cubic AmCrBa2O6 in No. 225 / HSE06 / calculated min. direct gap: 2.37 eV
MgP2 in P21/c / HSE06 / calculated min. direct gap: 1.50 eV / calculated SOC-corrected band gap: 1.47 eV
H-lanthanum borate / HSE06 / calculated min. direct gap: 6.55 eV / calculated SOC-corrected band gap: 6.27 eV
orthorhombic GaBaF5 in No. 19 / GW (G₀W₀@r2SCAN) / calculated min. direct gap: 10.77 eV / Z factor at the valence band edge: 0.81 / QP renormalization factor Z_CBM: 0.88 / calculated SOC-corrected band gap: 10.76 eV / calculated SOC-corrected minimum direct gap: 10.76 eV